Calculated properties

Cs2NiCl5 in I4mm, neutral Cs vacancy, 32-atom cell
functional: HSE06
net spin moment of the cell: 3 μB

ZrTiSe4 (zirconium titanium selenide) in P2/m, Bi replacing Se (next to 2 Ti and 1 Zr), Bi doping level: 12.5%
functional: HSE06+D3(BJ)
density of states within about 0.4 eV of the Fermi level: 0.296 states/eV per atom

Al4 As4 In3 Sb3 in Cm, Mg replacing Al (site 4 of 4), on 1 of 12 sublattice sites
functional: r2SCAN+SOC
remark: doubtful: it includes the strain energy of another functional's geometry
substitution energy: 0.21 eV

La1 N1 Rh2 Si2 in I4/mmm, F replacing N, on 1 of 5 sublattice sites
functional: PBEsol
substitution energy: -0.95 eV

Au6Si in P4/mmm
functional: PBEsol
density of states within about 0.4 eV of the Fermi level: 0.317 states/eV per atom

Cd2HgS2Se in I-4m2, neutral Hg-on-Cd antisite, 30-atom cell, from the pure elements
functional: PBEsol
defect formation energy: 0.77 eV

Ti3Cu2Al4 in C2/m, (001) surface, 13.5 Å film
functional: HISS
remark: doubtful: it includes the strain energy of another functional's geometry
surface energy: 1.87 J/m²

ZnCd4S5 (zinc cadmium sulfide) in I-4
functional: HSE06
volume: 24.3 Å³ per atom

Rh-Sn compound Rh3Sn in P63/mmc, (10-10) slab, 14.5 Å thick layer
functional: OFR2
remark: doubtful: it includes the strain energy of another functional's geometry
surface energy: 1.48 J/m²

W2MoVO8 (tungsten molybdenum vanadium oxide) in Cmm2, (010) slab, 10.2 Å thick layer
functional: PBEsol
density of states within about 0.2 eV of the Fermi level: 0.404 states/eV per atom
spin polarisation near the Fermi level: 6.82 %
largest spin moment on one atom: 0.649 μB

Ga2PAs in Pmc21
functional: HSE06
elastic Debye temperature: 391.9 K

VRu2Si in P4/mmm, Mo substituting for V, 1 in 8
functional: r2SCAN
remark: doubtful
density of states within about 0.4 eV of the Fermi level: 0.638 states/eV per atom
spin polarisation near the Fermi level: 52.01 %
net spin moment of the cell: 5.227 μB
largest spin moment on one atom: 1.306 μB

Ge3 Si4 Sn1 in C2, Sb replacing Sn, on 1 of 6 sublattice sites
functional: HSE06
remark: doubtful
substitution energy: 0.60 eV

Al5 As8 B1 Ga2 in Fmm2, neutral missing As atom (site 2 of 4), 32-site supercell, all Δμ = 0 relative to the elemental phases
functional: BEEF-vdW
remark: doubtful: it includes the strain energy of another functional's geometry
defect formation energy: 3.56 eV

Ta-Mn-Rh compound Ta5Mn4Rh in P4/mmm
functional: HSE12s
calculated band gap: 0.00 eV

Mg2In9Bi in P4/mmm, Cd substituting for Mg, 1 in 4
functional: MACE-MPA-0 (machine-learned potential)
substitution energy: 0.20 eV

Ba2MnO4 (barium manganese oxide) in I4/mmm, Rb replacing Ba, on 1 of 10 sublattice sites
functional: HSE06
remark: not the ground state
density of states within about 0.4 eV of the Fermi level: 0.150 states/eV per atom
spin polarisation near the Fermi level: -62.18 %
net spin moment of the cell: 16 μB
largest spin moment on one atom: 2.684 μB

Cd6S5Se in Cm, neutral S vacancy (site 4 of 5), 24-atom cell
functional: HSE06@PBE
calculated widest gap near the Fermi level: 1.999 eV
calculated gap between filled and empty levels: 1.999 eV

HfSnO4 (hafnium tin oxide) in P2/c, (001) slab, 10.5 Å thick layer
functional: r2SCAN+D3(BJ)
ionization potential: 7.04 eV

As1 Cu1 Se2(100) in Pna21, 7.6 Å thick layer
functional: EV93
electron affinity: 4.11 eV

Hf2 S3 Se1 in P3m1, As replacing S (site 1 of 6), As doping level: 4.17%
functional: r2SCAN-L
remark: doubtful: the moment doesn't fit the electron count, so bands are partly filled on this k-mesh
net spin moment of the cell: 0.556 μB
largest spin moment on one atom: 0.119 μB

inverse Heusler Mn2CoSb, neutral Co-on-Mn antisite (next to 4 Mn and 4 Sb), 32-atom simulation cell
functional: r2SCAN
remark: doubtful: the cell may not be fully relaxed
density of states within about 0.4 eV of the Fermi level: 0.714 states/eV per atom
spin polarisation near the Fermi level: -44.14 %
net spin moment of the cell: 60.94 μB
largest spin moment on one atom: 3.744 μB

SrAsH in P21/m, Se substituting for As, 1 in 16
functional: HSE06
calculated widest gap near the Fermi level: 1.193 eV
calculated gap between filled and empty levels: 0.000 eV

Zn4SSe3 in I-42m, neutral Se-on-S antisite, 32-atom cell, from the pure elements
functional: N12
remark: doubtful: it includes the strain energy of another functional's geometry
defect formation energy: 0.20 eV